| crystal | symmetry | case | functional | remark | highest Γ-point phonon frequency [cm-1] |
|---|---|---|---|---|---|
| Al5PtMoNb | Pmm2 | - | MACE-MPA-0 (machine-learned potential) | without LO-TO splitting | 367 |
| InRuZr2 | P4/mmm | - | DFT (PBEsol) | without LO-TO splitting | 209 |
| Al5CuTa2 | P4/mmm | - | DFT (PBEsol) | without LO-TO splitting | 356 |
| CdLiCsF6 | P312 | - | hybrid DFT (HSE06) | without LO-TO splitting | 449 |
| ZrPd2Au | I4/mmm | at 20 GPa | hybrid DFT (HSE06) | without LO-TO splitting | 214 |
| Ag2MgSiTe4 | I-42m | - | DFT (PBEsol) | without LO-TO splitting | 347 |
| NaAg4Br5 | I4/mmm | - | GFN1-xTB (tight binding) | without LO-TO splitting | 170 |
| Ni2NbTa3 | Fmm2 | - | DFT (PBEsol) | without LO-TO splitting | 340 |